Simulation summary

Within BEEF-vdW, Al3CuHfNiPdZr2 (Pm) is found to have a formation energy of -0.58 eV per atom.

Within HSE06, copper replacing titanium in CsCl-type RuTi (dopant: Cu, 12.5%) is found to have a density of states within about 0.4 eV of the Fermi level of 0.447 states/eV per atom.

Co2Ge2Ni5RuSi6 (P1) was studied in HSE06, where its computed band gap equals 0.00 eV.

Lanthanum replacing strontium in Ga5Pd2Sr (Immm) (1 of 4 replaced) was studied in HSE06 (remark: doubtful: it includes the strain energy of another functional's geometry), where its substitution energy equals -0.93 eV.

Within HSE06, the (001) surface of Sr3Pd2Ge4 (C2/m) (17.5 Å film) is found to have a computed band gap of 0.00 eV.

Within HSE06, silicon replacing gallium in Cu2GaRuSc4 (R-3m) (1 of 4 replaced) is found to have a substitution energy of -0.23 eV.

Within rev-vdW-DF2, the (11-20) surface of CsRhSe2 (P-3m1) (9.7 Å film) is found to have a computed smallest direct gap of 0.220 eV.

Within AM05, Pt substituting for Au (8-fold site) in Mg4Au3Bi (R-3m) (8.33% Pt) is found to have a density of states within about 0.4 eV of the Fermi level of 0.292 states/eV per atom.